Computed values

1. alpha-germanium telluride: r2SCAN+rVV10 E_f -0.04 eV/atom; vs expt.: formation enthalpy = -7.8 kcal/mol (298 K)
2. Ta2Mn3Fe (#38): r2SCAN meta-GGA magnetic moment 0.35 μB/atom
3. LiLa4ScTiO10 (#4): r2SCAN meta-GGA G 65 GPa, Young's modulus (Y) 159 GPa
4. Fe2GeAs (#187): r2SCAN meta-GGA computed bandgap 0.00 eV